{"compound": "AlCl3* → AlCl2* + Cl* on Al/Ni-terminated NiAl(110) with 1.2 iPr-amd per nm²", "system": "1.64 nm² cell, iPr-amd: N,N'-diisopropylacetamidinate", "method": "rev-vdW-DF2", "remark": "the barrier may be too high, as the path starts above the reactants' lowest state", "Al-Cl bond length in the transition state (breaking bond) [Å]": 2.70, "magnitude of the imaginary frequency at the transition state in the rigid-slab approximation [cm-1]": 64, "net adsorbate charge at the transition state from Bader analysis [e]": -0.41, "ZPE correction to Ea,fwd [eV]": -0.01}